Calculations on CuGaF$_{5}$ in Immm with r2SCAN meta-GGA yield an average electron effective mass of 9.90 m0.

With r2SCAN+rVV10, we obtain for C$_{10}$H$_{18}$O$_{6}$ in P2$_{1}$/c an average electron effective mass of 1.00 m0.

With r2SCAN meta-GGA, we obtain for Sc$_{2}$NiPdSb$_{2}$ in Pm an average electron effective mass of 0.88 m0.

With r2SCAN+rVV10, we obtain for Mg2SnSe4 in Pnma an average electron effective mass of 0.51 m0.

With r2SCAN+U+rVV10, we obtain for MnV$_{2}$Br$_{6}$ in C2/m an average electron effective mass of 2.00 m0.

With r2SCAN+rVV10, we obtain for Ba$_{3}$SnS$_{4}$ in Pmm2 an average electron effective mass of 0.58 m0.

Calculations on YAg2SbS4 in P2/m with r2SCAN meta-GGA yield an average electron effective mass of 0.28 m0.

Calculations on CoTaTe2 in P3m1 with r2SCAN+rVV10 yield an average electron effective mass of 0.93 m0.

With r2SCAN+rVV10, we obtain for C$_{14}$H$_{10}$CdN$_{12}$S$_{2}$ in C2/c an average electron effective mass of 7.10 m0.

With r2SCAN meta-GGA, we obtain for LiSr$_{3}$TcO$_{6}$ in R$\bar{3}$c an average electron effective mass of 17.00 m0.

Calculations on RbCoTeO$_{6}$ in P312 with r2SCAN+U yield an average electron effective mass of 7.60 m0.

With r2SCAN+rVV10, we obtain for CsSmCdSe$_{3}$ in Cmcm an average electron effective mass of 0.56 m0.

Calculations on VCoSi in F$\bar{4}$3m with r2SCAN meta-GGA yield an average electron effective mass of 0.44 m0.

Calculations on BaAl$_{4}$Te$_{7}$ in Pc with r2SCAN+rVV10 yield an average electron effective mass of 0.38 m0.

With r2SCAN meta-GGA, we obtain for copper(III) fluoride in Im$\bar{3}$ an average electron effective mass of 4.60 m0.

With r2SCAN+U, we obtain for CoCrO$_{4}$·H$_{2}$O in C2/c an average electron effective mass of 3.70 m0.

Calculations on C$_{4}$H$_{8}$MgN$_{2}$O$_{8}$S in P$\bar{1}$ with r2SCAN+rVV10 yield an average electron effective mass of 32.00 m0.

Calculations on MnPdS$_{4}$ in Imma with r2SCAN meta-GGA yield an average electron effective mass of 0.50 m0.

Calculations on KMgNiIO$_{6}$ in P312 with r2SCAN meta-GGA yield an average electron effective mass of 0.76 m0.

Calculations on FePa$_{6}$Cl$_{15}$ in I4/mmm with r2SCAN+U+rVV10 yield an average electron effective mass of 6.70 m0.

Calculations on Cu$_{2}$TiSe$_{3}$ in C2/m with r2SCAN meta-GGA yield an average electron effective mass of 1.20 m0.

Calculations on C$_{3}$H$_{6}$S$_{4}$ in P2$_{1}$/c with r2SCAN+rVV10 yield an average electron effective mass of 0.77 m0.

With r2SCAN+rVV10, we obtain for indium(III) bromide in C2/m an average electron effective mass of 0.48 m0.

Calculations on K$_{3}$Pu$_{3}$TeS$_{8}$ in R$\bar{3}$m with r2SCAN+rVV10 yield an average electron effective mass of 10.00 m0.

With r2SCAN meta-GGA, we obtain for AcScPuO$_{6}$ in P$\bar{3}$1c an average electron effective mass of 28.00 m0.

With r2SCAN meta-GGA, we obtain for YAlH$_{6}$ in R$\bar{3}$m an average electron effective mass of 0.34 m0.

With r2SCAN+rVV10, we obtain for palladium(II) fluoride in P2$_{1}$/c an average electron effective mass of 2.40 m0.

Calculations on Na3NdBi2S6 in C2/m with r2SCAN meta-GGA yield an average electron effective mass of 0.71 m0.

With r2SCAN+rVV10, we obtain for RbBi$_{2}$Cl$_{7}$ in Cmmm an average electron effective mass of 0.27 m0.

Calculations on Na$_{2}$InCl$_{5}$ in Cmcm with r2SCAN+rVV10 yield an average electron effective mass of 0.68 m0.

Calculations on CoRhIO$_{6}$ in P$\bar{3}$1c with r2SCAN meta-GGA yield an average electron effective mass of 0.78 m0.

Calculations on TlSe-type thallium indium disulfide with r2SCAN+rVV10 yield an average electron effective mass of 0.41 m0.